Calculated properties

A neutral Zr vacancy in ZrI3 [P-31m] (24-atom cell) was studied in MN12-SX, where its computed largest spacing between adjacent energy levels near the Fermi level equals 1.349 eV and its computed HOMO-LUMO gap equals 1.349 eV.